{"formula": "zirconium triselenide", "sg": "#11", "xc": "r²SCAN+rVV10", "distance between nearest selenium atoms [angstrom]": 2.35, "Zr–Se nearest-neighbor distance [angstrom]": 2.73}
{"formula": "Ni₂La₃P₂N₃", "sg": "#139", "xc": "r2SCAN", "P–N nearest-neighbor distance [angstrom]": 1.71, "Ni–P nearest-neighbor distance [angstrom]": 2.24, "La–N nearest-neighbor distance [angstrom]": 2.47}
{"formula": "AlICl₆", "sg": "#4", "xc": "r²SCAN+rVV10", "Al–Cl nearest-neighbor distance [angstrom]": 2.11, "I–Cl nearest-neighbor distance [angstrom]": 2.34}
{"formula": "NiSe2", "sg": "P-3m1", "xc": "r²SCAN+rVV10", "Ni–Se nearest-neighbor distance [angstrom]": 2.38}
{"formula": "Al₃ScC₃", "sg": "#194", "xc": "r2SCAN", "Al–C nearest-neighbor distance [angstrom]": 1.93, "Sc–C nearest-neighbor distance [angstrom]": 2.42}
{"formula": "WMoS4", "sg": "P-6m2", "xc": "r²SCAN+rVV10", "Mo–S nearest-neighbor distance [angstrom]": 2.40, "W–S nearest-neighbor distance [angstrom]": 2.41}
{"formula": "RbTaOBr4", "sg": "C2", "xc": "r²SCAN+rVV10", "Ta–O nearest-neighbor distance [angstrom]": 1.83, "Ta–Br nearest-neighbor distance [angstrom]": 2.54, "Rb–Br nearest-neighbor distance [angstrom]": 3.39}
{"formula": "YMoC2", "sg": "Pnma", "xc": "r2SCAN", "Mo–C nearest-neighbor distance [angstrom]": 2.03, "Y–C nearest-neighbor distance [angstrom]": 2.46}
{"formula": "CuAu-ordered CuInS2", "sg": "P-4m2", "xc": "r2SCAN", "Cu–S nearest-neighbor distance [angstrom]": 2.31, "In–S nearest-neighbor distance [angstrom]": 2.49}
{"formula": "ZnAg₂SiO₄", "sg": "#7", "xc": "r2SCAN", "Si–O nearest-neighbor distance [angstrom]": 1.63, "Zn–O nearest-neighbor distance [angstrom]": 1.94, "Ag–O nearest-neighbor distance [angstrom]": 2.33}
{"formula": "Ir₂MgO₆", "sg": "#136", "xc": "r2SCAN", "Ir–O nearest-neighbor distance [angstrom]": 1.92, "Mg–O nearest-neighbor distance [angstrom]": 2.00}
{"formula": "RuY₂", "sg": "#139", "xc": "r²SCAN+rVV10", "Y–Ru nearest-neighbor distance [angstrom]": 2.91}
{"formula": "V₅P₃", "sg": "#193", "xc": "r2SCAN", "V–P nearest-neighbor distance [angstrom]": 2.35, "distance between nearest vanadium atoms [angstrom]": 2.39}
{"formula": "triclinic bismuth nickel oxide", "xc": "r²SCAN+U", "Ni–O nearest-neighbor distance [angstrom]": 2.02, "Bi–O nearest-neighbor distance [angstrom]": 2.08}
{"formula": "GeSb2Te4", "sg": "R3m", "xc": "r²SCAN+rVV10", "Ge–Te nearest-neighbor distance [angstrom]": 2.82, "Sb–Te nearest-neighbor distance [angstrom]": 2.98}
{"formula": "Tl3As2Br9", "sg": "Cm", "xc": "r²SCAN+rVV10", "As–Br nearest-neighbor distance [angstrom]": 2.47, "Tl–Br nearest-neighbor distance [angstrom]": 3.31}
{"formula": "Ta₄BaO₆", "sg": "#123", "xc": "r2SCAN", "Ta–O nearest-neighbor distance [angstrom]": 2.09, "Ba–O nearest-neighbor distance [angstrom]": 2.87}
{"formula": "ZnNiCaBa", "sg": "#160", "xc": "r²SCAN+rVV10", "Ni–Zn nearest-neighbor distance [angstrom]": 2.44, "Ca–Zn nearest-neighbor distance [angstrom]": 3.02, "Ba–Ni nearest-neighbor distance [angstrom]": 3.28}
{"formula": "In₈Ba₈O₁₉", "sg": "#8", "xc": "r2SCAN", "In–O nearest-neighbor distance [angstrom]": 2.04, "Ba–O nearest-neighbor distance [angstrom]": 2.64}
{"formula": "molybdenum(IV) telluride", "sg": "#64", "xc": "r²SCAN+rVV10", "Mo–Te nearest-neighbor distance [angstrom]": 2.72}
{"formula": "γ-Si3N4", "sg": "Fd-3m", "xc": "r2SCAN", "Si–N nearest-neighbor distance [angstrom]": 1.77}
{"formula": "Ti₄Fe₃CaO₁₂", "sg": "#204", "xc": "r²SCAN+U", "Ti–O nearest-neighbor distance [angstrom]": 1.96, "Fe–O nearest-neighbor distance [angstrom]": 2.06, "Ca–O nearest-neighbor distance [angstrom]": 2.64}
{"formula": "galena (lead monosulfide)", "sg": "#225", "xc": "r²SCAN+rVV10", "Pb–S nearest-neighbor distance [angstrom]": 2.97}
{"formula": "BaSr3Pd", "sg": "I4mm", "xc": "r²SCAN+rVV10", "Sr–Pd nearest-neighbor distance [angstrom]": 2.99, "Ba–Pd nearest-neighbor distance [angstrom]": 3.06}
{"formula": "BaZnBO₃F", "sg": "#174", "xc": "r2SCAN", "B–O nearest-neighbor distance [angstrom]": 1.38, "Zn–O nearest-neighbor distance [angstrom]": 1.95, "Zn–F nearest-neighbor distance [angstrom]": 2.15, "Ba–O nearest-neighbor distance [angstrom]": 2.79}
{"formula": "Na₂IrO₆H₆", "sg": "#2", "xc": "r²SCAN+rVV10", "O–H nearest-neighbor distance [angstrom]": 0.97, "Ir–O nearest-neighbor distance [angstrom]": 1.99, "Na–O nearest-neighbor distance [angstrom]": 2.32}
{"formula": "Ta₃HfC₄", "sg": "#221", "xc": "r2SCAN", "Hf–C nearest-neighbor distance [angstrom]": 2.25, "Ta–C nearest-neighbor distance [angstrom]": 2.25}
{"formula": "CoBa₂O₄", "sg": "#62", "xc": "r²SCAN+U", "Co–O nearest-neighbor distance [angstrom]": 1.78, "Ba–O nearest-neighbor distance [angstrom]": 2.62}
{"formula": "NbRuO₄", "sg": "#109", "xc": "r2SCAN", "Nb–O nearest-neighbor distance [angstrom]": 1.93, "Ru–O nearest-neighbor distance [angstrom]": 1.95}
{"formula": "Mn₃CaBr₈", "sg": "#166", "xc": "r²SCAN+U+rVV10", "Mn–Br nearest-neighbor distance [angstrom]": 2.71, "Ca–Br nearest-neighbor distance [angstrom]": 2.85}
{"formula": "Lu2WO6", "sg": "P2/c", "xc": "r2SCAN", "W–O nearest-neighbor distance [angstrom]": 1.84, "Lu–O nearest-neighbor distance [angstrom]": 2.19}
{"formula": "TaNiP", "sg": "Pnma", "xc": "r2SCAN", "Ni–P nearest-neighbor distance [angstrom]": 2.26, "Ta–P nearest-neighbor distance [angstrom]": 2.59}